{"formula": "TiAgAl2", "sg": "No. 119", "case": "neutral Ag vacancy, supercell size: 36 atoms", "xc": "PBEsol", "density of states N(E) averaged over approximately EF ± 0.4 eV [states/eV per atom]": 0.820}
{"formula": "Zr5SnSb2", "sg": "No. 15", "xc": "r2SCAN", "density of states N(E) averaged over approximately EF ± 0.4 eV [states/eV per atom]": 0.724}
{"formula": "Sc2CoSi2", "sg": "No. 127", "xc": "HSEsol", "density of states N(E) averaged over approximately EF ± 0.4 eV [states/eV per atom]": 0.458}
{"formula": "V8GaC4", "sg": "No. 2", "xc": "mBEEF", "density of states N(E) averaged over approximately EF ± 0.4 eV [states/eV per atom]": 0.647}
{"formula": "GeTiTe3", "case": "neutral Ti vacancy in a sheet, supercell size: 30 atoms", "xc": "r2SCAN+D3(BJ)", "density of states N(E) averaged over approximately EF ± 0.4 eV [states/eV per atom]": 0.415, "spin polarisation in the vicinity of the Fermi level [%]": 43.01, "total spin magnetic moment of the cell [Bohr magnetons]": 2.001, "maximum spin magnetic moment on a single atom [Bohr magnetons]": 0.655}
{"formula": "CsAgF3", "sg": "No. 140", "case": "O at the F position (5-fold site), 16.7% O substitution", "xc": "r2SCAN", "density of states N(E) averaged over approximately EF ± 0.4 eV [states/eV per atom]": 0.613}
{"formula": "Y2IrNi", "sg": "No. 225", "xc": "HSE06", "density of states N(E) averaged over approximately EF ± 0.4 eV [states/eV per atom]": 0.423}
{"formula": "antiperovskite Fe3NiN", "case": "Co at the Ni position, sublattice concentration 1/8", "xc": "optPBE-vdW", "density of states N(E) averaged over approximately EF ± 0.4 eV [states/eV per atom]": 1.148, "spin polarisation in the vicinity of the Fermi level [%]": -39.30, "total spin magnetic moment of the cell [Bohr magnetons]": 56.87, "maximum spin magnetic moment on a single atom [Bohr magnetons]": 2.073}
{"formula": "InGa4P2Sb3", "sg": "No. 160", "xc": "r2SCAN", "density of states N(E) averaged over approximately EF ± 0.4 eV [states/eV per atom]": 0.037}
{"formula": "Mg2TaAlB8", "sg": "No. 191", "xc": "PBEsol", "density of states N(E) averaged over approximately EF ± 0.4 eV [states/eV per atom]": 0.156}
{"formula": "PtAl4Si", "sg": "No. 123", "case": "Ga at the Si position, sublattice concentration 1/4", "xc": "r2SCAN", "density of states N(E) averaged over approximately EF ± 0.4 eV [states/eV per atom]": 0.254}
{"formula": "BaAg2AlSe4", "sg": "I222", "case": "neutral Al vacancy, 32-atom cell", "xc": "SCAN+rVV10", "density of states N(E) averaged over approximately EF ± 0.4 eV [states/eV per atom]": 0.295}
{"formula": "Ti6Rh7Al16", "sg": "No. 225", "xc": "optB88-vdW", "density of states N(E) averaged over approximately EF ± 0.4 eV [states/eV per atom]": 0.556}
{"formula": "Hf2WIrO8", "sg": "Cmm2", "xc": "r2SCAN", "density of states N(E) averaged over approximately EF ± 0.4 eV [states/eV per atom]": 0.177}
{"formula": "MgPt2Ga", "sg": "P4/mmm", "xc": "HSE06", "density of states N(E) averaged over approximately EF ± 0.4 eV [states/eV per atom]": 0.190}
{"formula": "Ru2Cl5I", "sg": "Amm2", "case": "neutral Cl vacancy (site 1 of 3), 32-atom cell", "xc": "HSE06+D3(BJ)", "density of states N(E) averaged over approximately EF ± 0.4 eV [states/eV per atom]": 0.286}